DFT results

(100) face of silicon, 2×1 reconstructed and covered with one hydrogen per dimer atom, after 6.8 hydrogen atoms per square nanometer are swapped for chlorine, recoil ejection of SiCl from the surface, recoil: 9.526 eV to whole SiCl, direction: outward normal, Si-Si bonds to surface: 3, depth of group's Si below highest atom: 1.94 Å, cell: 1.18 nm², temperature: 0 K, one trajectory; r²SCAN molecular dynamics; displacement of the most displaced slab atom as the departing SiCl clears the surface: 1.08 angstrom
a-InGaZnO$_{4}$, O atom (of a hydroxyl; neighbours Zn at 1.98 Å (which has 4 O), In at 2.32 Å (6 O), In at 2.37 Å (7 O); H at 0.990 Å; 0.99 Å from the defect) at interstitial H (charge -1; as a hydroxyl; nearest metals In at 2.6 Å, Zn at 2.6 Å, Ga at 2.7 Å, In at 2.7 Å and In at 2.7 Å); HSE06 ΔSCF on r²SCAN geometries (remark: a learned potential made the glass; metals trap two of the electrons, and in HSE06 such forms are almost never as stable as charge +1; without the cell's charged background, about 0.2 eV higher per unit of positive charge); O 1s binding energy relative to the average for oxygen in the defect-free film: -0.04 eV